DFT results

tin at the [1-10] tilt Σ3 (111) symmetric coincidence-site-lattice grain boundary in BCC W, A = 0.70 nm² per solute | DFT (r2SCAN) (remark: not checked against measurements) | FS segregation energy with the solute in its most stable site on either fracture surface, substitutional site in bulk W as zero (negative = bound): -3.65 eV